First-principles data

When Mg$_3$Se$_2$I$_2$ in R$\bar{3}$m is calculated with HSE06, the calculated E$_g$^dir is 3.68 eV and the calculated band gap in the presence of spin-orbit coupling is 2.75 eV.
When the (110) surface of Al2GeO5 in Pnnm is calculated with r²SCAN, the VBM depth below vacuum is 7.88 eV.
When the lithium beryllium gallium selenide LiBe$_2$GaSe$_4$ in I$\bar{4}$ is calculated with r²SCAN, the bulk modulus B is 61 GPa.
When ordered Mg$_{0.5}$Zn$_{1.5}$NbIr(212) surface in I$\bar{4}$2d is calculated with r²SCAN (remark: may be polar), the surface energy γ is 2.09 J/m2.
We ran r²SCAN on tin dissolved at low concentration in cobalt nickel silicide Co$_3$NiSi$_4$ in R3 and found that its heat of solution of tin on the silicon sublattice is 2.18 eV, its heat of solution of tin on the silicon sublattice at the solubility limit is 2.18 eV and its relaxation volume of Sn on the Si site is 9.8 Å3.
We ran r2SCAN+rVV10 on Rb$_2$ScHfO$_3$N in Pmm2 and found that its cell volume per atom is 14.9 Å³/atom.
When Be$_2$PoTe in P$\bar{4}$m2 is calculated with HSE06, the calculated E$_g$^dir is 2.36 eV, the calculated band gap in the presence of spin-orbit coupling is 1.41 eV, the calculated density is 6.25 g cm⁻³ and the formation energy ΔE$_{cp}$ relative to the most competing phases is 6 meV/atom.
When NiSn in Cmcm is calculated with r²SCAN, the calculated density is 9.12 g cm⁻³, the formation energy ΔE$_{cp}$ relative to the most competing phases is 112 meV/atom, the E$_{coh}$ per atom is 4.05 eV/atom and the total DOS at the Fermi energy is 0.46 per eV per atom.
We ran r²SCAN on YZr$_2$O$_5$Cl in P2$_1$/c and found that its bulk modulus B is 62 GPa.
We ran r²SCAN on a (101) slab of titanium antimonide TiSb$_2$ in I4/mcm and found that its work function φ is 4.32 eV.
When Sr23HgZr4O32 in Amm2 is calculated with r²SCAN, the bulk modulus B is 88 GPa.
We ran HSE06 on Ba$_2$AlPS$_2$ in Pnma and found that its total magnetic moment per atom is 0.00 μB/atom.
We ran r2SCAN+rVV10 on the potassium aluminum telluride KAlTe$_2$ in R3 and found that its bulk modulus B is 15 GPa.
We ran r2SCAN+rVV10 on Mg3CdTe4 in P63/mmc and found that its total magnetic moment per atom is 0.00 μB/atom.
When PrHfO$_3$F in Fd$\bar{3}$m is calculated with r²SCAN, the cell volume per atom is 12.8 Å³/atom.
We ran r²SCAN on the silver mercury ruthenium oxide AgHgRu$_2$O$_7$ in Imma and found that its shear modulus μ is 85 GPa and its Young's modulus E is 220 GPa.
When the Mg-Hf-Ir compound Mg$_2$HfIr$_2$ in I4/mmm is calculated with r²SCAN, the calculated density is 12.04 g cm⁻³, the E$_{coh}$ per atom is 5.54 eV/atom and the total DOS at the Fermi energy is 0.18 per eV per atom.
We ran r²SCAN on KY$_2$Th$_6$Al$_{14}$Te$_2$ in R$\bar{3}$m and found that its calculated density is 5.91 g cm⁻³, its formation energy ΔE$_{cp}$ relative to the most competing phases is 45 meV/atom and its total DOS at the Fermi energy is 0.37 per eV per atom.
When (NH$_4$)$_4$Rb$_4$NaCd$_6$InF$_{24}$ in P$\bar{1}$ is calculated with r2SCAN+rVV10, the total magnetic moment per atom is 0.00 μB/atom.
We ran r²SCAN on the (010) surface of LaYAl2O6 in Pmc21 and found that its VBM depth below vacuum is 6.33 eV.
When Na4Pt6Ga7 in Im-3m is calculated with r²SCAN, the cell volume per atom is 17.4 Å³/atom.
When the (10-14) surface of Ca3GeO in R-3m is calculated with r²SCAN (remark: may be polar), the surface energy γ is 0.95 J/m2.
When Sn$_2$ClF$_5$ in P1 is calculated with r2SCAN+rVV10, the total magnetic moment per atom is 0.00 μB/atom.
When the V-Ni-Au-Zn compound VNi$_{12}$AuZn$_2$ in I4/mmm is calculated with r²SCAN, the cell volume per atom is 11.3 Å³/atom.
When RhLiSiO4 in No. 62 is calculated with r²SCAN, the formation energy from the elements is -2.08 eV/atom.
When MnFe3Pd5 in C2 is calculated with r²SCAN, the bulk modulus B is 163 GPa.
When KSiTe in Fm$\bar{3}$ is calculated with r2SCAN+rVV10, the formation energy from the elements is -0.67 eV/atom.
When the sodium lithium calcium iodide NaLiCaI$_4$ in Pnma is calculated with HSE06, the calculated VBM–CBM gap is 4.99 eV.
We ran r2SCAN+U on Sr$_2$Ca$_4$Mn$_5$TiO$_{18}$ in P$\bar{3}$ and found that its total magnetic moment per atom is 0.00 μB/atom.
When the sodium indium hydride NaInH$_4$ in Cmcm is calculated with r²SCAN, the shear modulus μ is 7 GPa and the Young's modulus E is 19 GPa.
When GdAgHg$_4$Cd$_6$Te$_6$Se$_6$ in P1 is calculated with r2SCAN+rVV10, the formation energy from the elements is -0.51 eV/atom.
When a (01$\bar{1}$2) slab of gallium aluminum oxide Ga$_2$Al$_4$O$_9$ in P$\bar{3}$c1 is calculated with r²SCAN, the surface energy γ is 1.79 J/m2.